{"formula": "PtAgAu", "sg": "C2/m", "xc": "r²SCAN", "volume per atom [Å^3/atom]": 16.6}
{"formula": "MoNi6Zn", "sg": "Pmm2, #25", "xc": "r²SCAN", "volume per atom [Å^3/atom]": 11.3}
{"formula": "RbKHg2BiSb", "sg": "P3m1", "xc": "r2SCAN+rVV10", "volume per atom [Å^3/atom]": 35.6}
{"formula": "Mg2Pt9Bi", "sg": "P4/mmm, #123", "xc": "r²SCAN", "volume per atom [Å^3/atom]": 15.9}